{"compound": "OH-terminated α-cristobalite SiO2(101), 4.9 single SiOH/nm²", "system": "reaction O-W(NtBu)2(NMe2)* + O3 → O-W(NtBu)2(NMeCH2-OOOH)* (oxidant's insertion; following O-H* + W(NtBu)2(NMe2)2 → O-W(NtBu)2(NMe2)* + HNMe2; the grafted W is bonded to one O of the surface), 1.63 nm² slab cell", "method": "RPBE//r2SCAN+rVV10", "remark": "not checked against measurements; a higher saddle may lie on the way; a lower path may exist; an electron probably moves on adsorption; one determinant describes ozone poorly; the surface has already gained unpaired spins", "activation barrier relative to the adsorbed state [eV]": -0.31, "overall reaction barrier, maximum energy rise from any state to a subsequent state [eV]": 0.47}